Simulation summary

Q: What does LAK give for NbTaN2 in Pmm2, orthorhombic?
A: The total energy minus that of the P-6m2 configuration in which 25% of pairs are unlike is -2.464 meV/atom.